Calculated properties

Ge1 Hf1 O8 Si1 Zr1 (I-4m2) | HSE (remark: doubtful: it includes the strain energy of another functional's geometry) | excess enthalpy over a mechanical mixture of I-4m2 HfZrGe2O8 and I-4m2 HfZrSi2O8 5.542 meV per atom